Simulation summary

Compound & Symmetry & System & Method & Surface energy [J/m2] \\
\hline
V2Ru2Ga & Cmcm, #63 & (010) facet, film 10.6 angstroms in thickness & PET-MAD-S 1.6 (machine-learned potential) & 3.03 \\